DFT results

1. Cs2NH5 (Cm): PBEsol cell volume per atom 19.5 Å³/atom
2. In2Au2Sn intermetallic (P-3m1), Li_Au, 1 in 12: r2SCAN lattice constant a 4.393 Å, c lattice constant 7.085 Å, average of the 7 shortest interatomic distances from the doping site 2.827 Å, relative variation of the volume per atom -0.505 %
3. RuCoNiAl intermetallic (I-4m2): HISS electronic density of states near the Fermi level (within about 0.4 eV) 0.253 states/eV per atom, spin polarisation near the Fermi level -14.11 %, largest atomic spin magnetic moment 2.284 μB
4. Ni2Zr2Ge3 (nickel zirconium germanide) (P21/m), Mn_Ni, 1 in 8: HSE06 substitution energy E_sub 2.42 eV
5. CrPd2Ag intermetallic (P4/mmm): PBEsol B0 162 GPa
6. MnFe2B (manganese iron boride) (I-4), (100) surface plane, 8.3 Å film: HSE06 magnetic moment per atom 2.28 Bohr magnetons per atom
7. Zr4ZnGa intermetallic (P4/mcc), (101) surface plane, 4.1 Å film: r2SCAN electronic density of states near the Fermi level (within about 0.2 eV) 1.237 states/eV per atom
8. InGaAs2 (indium gallium arsenide) (Pmm2): HSE06 calculated widest gap in the density of states around EF 0.644 eV, calculated highest occupied to lowest unoccupied eigenvalue gap 0.644 eV [measured: Ga0.5In0.5As (alloy, F-43m): band gap = 0.75 eV]
9. FeCoNiB3 (iron cobalt nickel boride) (Pm), neutral Co_Fe (site 1 of 2), 48-atom cell: PBEsol electronic density of states near the Fermi level (within about 0.4 eV) 0.493 states/eV per atom, spin polarisation near the Fermi level -3.25 %, net magnetic moment of the simulation cell (spin only) 0.814 μB, largest atomic spin magnetic moment 0.779 μB
10. LaYIn6 (P4/mmm): vdW-DF3-opt2 electronic density of states near the Fermi level (within about 0.4 eV) 0.479 states/eV per atom
11. Rh2CoAl intermetallic (P3m1), (11-20) surface plane, 4.0 Å film: r2SCAN electronic density of states near the Fermi level (within about 0.2 eV) 0.853 states/eV per atom, spin polarisation near the Fermi level -22.11 %, largest atomic spin magnetic moment 2.054 μB
12. NaK3P2O6F2 (P-3m1), neutral P_i, 42-atom cell, from the pure elements: PBEsol energy of formation 4.28 eV
13. CaCoPdGe2 (calcium cobalt palladium germanide) (I-4m2), (100) surface plane, 6.1 Å film: r2SCAN (remark: doubtful) magnetic moment per atom 0.19 Bohr magnetons per atom
14. CoRhCu2Al4 intermetallic (Cmm2): HSE12s calculated electronic band gap 0.00 eV
15. WRh2Al intermetallic (P4/mmm), neutral Rh_Al, 32-atom cell: OFR2 electronic density of states near the Fermi level (within about 0.4 eV) 0.511 states/eV per atom
16. KAu3Sn3 (Pmmn), (100) surface, 11.6 Å film: vdW-DF-C09 electronic density of states near the Fermi level (within about 0.2 eV) 0.375 states/eV per atom
17. Au7Al3 intermetallic (P63mc), Hg_Al, 1 in 12: HSE06 substitution energy E_sub 1.04 eV
18. In3Se4 (R-3m), Er substituting for In (6-fold site), 1 in 12: rVV10 (remark: doubtful) electronic density of states near the Fermi level (within about 0.4 eV) 0.368 states/eV per atom
19. inverse Heusler CoMn2Ge, Zn_Mn (next to 4 Ge and 4 Mn), 1 in 16: PBEsol (remark: doubtful) lattice constant a 5.671 Å, average of the 8 shortest interatomic distances from the doping site 2.499 Å, relative variation of the volume per atom 1.229 %
20. Ba2CaUO6 (barium calcium uranium oxide) (P21/c), (010) surface plane, 12.2 Å film: SevenNet-l3i5 (machine-learned potential) γ_surf 0.96 J m-2
21. Zr2MoO6 (zirconium molybdenum oxide) (C2/m): LDA largest atomic spin magnetic moment 0.966 μB
22. SrAuAs (strontium gold arsenide) (I41md), (100) surface plane, 8.8 Å film: PBEsol γ_surf 0.86 J m-2
23. Ni6SnSe2 (nickel tin selenide) (Cm), In_Sn, 1 in 4: r2SCAN lattice constant a 5.177 Å, lattice parameter b 5.177 Å, c lattice constant 9.655 Å, average of the 12 shortest interatomic distances from the doping site 2.619 Å, relative variation of the volume per atom -0.024 %
24. HfCoNiGa intermetallic (F-43m), (110) surface plane, 8.5 Å film: r2SCAN magnetic moment per atom 0.32 Bohr magnetons per atom
25. Sr2MgRhO6 (strontium magnesium rhodium oxide) (I4/m), (100) surface plane, 11.0 Å film: r2SCAN (remark: not the ground state) magnetic moment per atom 0.20 Bohr magnetons per atom
26. Zr3Fe intermetallic (P4/mmm): PBEsol+DMFT max. long-lived d moment (PM state) 0.581 μB, maximum instantaneous local moment of a d shell 1.772 μB, quasiparticle mass renormalisation 1.372
27. (110)-oriented Zn3S2Se surface (Cmc21), 11.3 Å film: MACE-MPA-0 (machine-learned potential) γ_surf 0.34 J m-2
28. Ga2In3As2Sb3 (R3m), Te_As (next to 4 In), 1 in 8: r2SCAN (remark: doubtful: two programs disagree under PBEsol) c lattice constant 53.93 Å
29. PdGa3 intermetallic (Cmcm): PET-MAD-S 1.6 (machine-learned potential) B0 77 GPa
30. CdK2Cl2Br2 (I4/mmm): HSE06 lattice constant a 5.251 Å, c lattice constant 16.48 Å, D_calc 3.079 g/cc, average distance from each atom to its closest neighbor 2.846 Å, average nearest-neighbor distance around K (CN = 9) 3.559 Å
31. KSrSb (potassium strontium antimonide) (P63/mmc): r2SCAN+SOC electron effective mass m* 0.33 m0
32. Cr4AgZnSe8 (chromium silver zinc selenide) (F-43m): PET-OMat-S (machine-learned potential) Poisson's ratio νH in the Hill approximation 0.336, longitudinal sound velocity vl (polycrystalline) 4.287 km/s, polycrystalline transverse sound velocity 2.129 km/s, Debye temperature derived from elastic moduli 255.7 K